{"formula": "diamond cubic silicon", "xc": "Tersoff (force field)", "calculated Vickers hardness (empirical relation) [GPa]": 7.803, "speed of sound (longitudinal, polycrystalline) [km s⁻¹]": 8.462, "v_t (polycrystal) [km s⁻¹]": 4.712, "Debye temperature from elastic wave velocities [K]": 575.1, "measured": "microindentation hardness = 11.27 GPa, longitudinal speed of sound = 8429 m/s, transverse speed of sound = 5.84 km/s (approximate), Debye temperature = 625 K (diamond type)"}
{"formula": "Mn₃As", "sg": "Pm-3n", "xc": "PBEsol+SOC", "DOS within ~0.2 eV of E_F [states/eV per atom]": 1.512, "maximum spin magnetic moment on a single atom [μB]": 1.124, "maximum absolute local orbital moment [μB]": 0.011}
{"formula": "NiCo₃Fe₄B₄", "sg": "Amm2", "xc": "r2SCAN", "volume [Å³/atom]": 9}
{"formula": "AgCrTi₂", "sg": "P4/mmm", "xc": "AM05", "computed E_gap [eV]": 0.0}